According to SevenNet-0 (machine-learned potential), a neutral missing oxygen atom (v_O) (site 4 of 8) in monoclinic ordered Hf0.25Ti0.75O2 (Cm) (36-atom supercell, referenced to the pure elements) has a formation energy of 5.37 eV.